Formula & Case & Functional & Remark & Result \\
\hline
elementary step Al(CH3)2Cl* ⟶ Al(CH3)Cl* + CH3* on Al3Ta(110) (Al termination) precovered with 3.6 N(CH3)2/nm² & lateral cell area: 1.4 nm² & RPBE//rev-vdW-DF2 & the layer rearranges into a higher form than its reference, and a lower one may exist & ETS − E(gas-phase reactant) 1.61 eV \\
reaction Ru(C2H5)Cp(CO)2* → RuCp(CO)2* + C2H5* on Ru(10-15) precovered with 8.9 O per nm² & lateral cell area: 1.69 nm² & optB88-vdW//rev-vdW-DF2 & the same calculation in rev-vdW-DF2 missed its lab check on clean surfaces' barriers; the layer has a lower arrangement that the search missed; the program warned about an electronic state; the layer rearranges into a higher form than its reference, and a lower one may exist; the search may have missed a lower arrangement of the layer & ETS − E(gas-phase reactant) -0.92 eV \\
the reaction Ir(MeCp)(cod)* → Ir(cyclo[C(CH2)CHCHCHCH])(cod)* + H* on Ir(111) precovered with 5.0 O per nm² & 1.61 nm² cell, cod: 1,5-cyclooctadiene & r²SCAN+rVV10//rev-vdW-DF2 & the same calculation in rev-vdW-DF2 missed its lab check on clean surfaces' barriers; any barrier to entering the layer is left out & ETS − E(gas-phase reactant) -1.29 eV \\
H2O2* dissociation to OOH* and H* on the PhEt-covered Mo(110) surface (1.7 PhEt/nm²) & 1.75 nm² cell, PhEt: ethylbenzene & rev-vdW-DF2 & this method missed its lab check on clean surfaces' barriers; the search may have missed a lower arrangement of the layer; only an estimate, as no saddle converged; a reactant or product has no intact minimum & ETS − E(gas-phase reactant) -0.66 eV \\
the reaction AlH3(N(CH3)3)* → AlH3* + N(CH3)3* on Al-terminated RuAl(100) precovered with 1.9 PF3 per nm² & 1.07 nm² cell & RPBE//rev-vdW-DF2 & only an estimate, as no saddle converged; a reactant or product has no intact minimum & ETS − E(gas-phase reactant) -0.62 eV; ΔΔE_TS (covered − clean, each vs. gas phase) 0.04 eV \\
the reaction Co(Me-amd)2* → Co(CH3NC(CH3)NCH2)(Me-amd)* + H* on Co/Si-terminated CoSi(100) precovered with 2.6 N(CH3)2 per nm² & 1.56 nm² cell, Me-amd: N,N'-dimethylacetamidinate & r²SCAN+rVV10//rev-vdW-DF2 & the same calculation in rev-vdW-DF2 missed its lab check on clean surfaces' barriers; the slab's lower magnetic state isn't used; may be bound too weakly, as this method favours another spin & ETS − E(gas-phase reactant) -1.96 eV \\
MoO2Cl2* → MoO2Cl* + Cl* step on Si-terminated Mo3Si(110) at a CH3 precoverage of 7.4 nm⁻² & lateral cell area: 1.35 nm² & RPBE//rev-vdW-DF2 & the layer has a lower arrangement that the search missed; the saddle has no imaginary mode on a rigid slab; the surface itself rearranges; the layer rearranges into a higher form than its reference, and a lower one may exist & ETS − E(gas-phase reactant) 2.47 eV; ΔΔE_TS (covered − clean, each vs. gas phase) 3.45 eV \\
the reaction Ta(CH3)3Cl2* → Ta(CH3)3Cl* + Cl* on Si-terminated TaSi2(10-12) precovered with 3.9 N(CH3)2 per nm² & 1.53 nm² cell & RPBE//rev-vdW-DF2 & - & ETS − E(gas-phase reactant) 2.56 eV \\